DFT results

- tetragonal CdZnTe2(001) [zincblende (100)]/tetragonal CdSnAs2(100), lattice match 3: r²SCAN+rVV10 work of separation 1.79 J/m², shortest distance across 2.37 Å, interface dipole 0.93 eV
- body-centered cubic Mo(110)/InSe(0001) (P6_3/mmc): r²SCAN+rVV10 (remark: this method failed a lab check: work of separation) work of separation 1.58 J/m²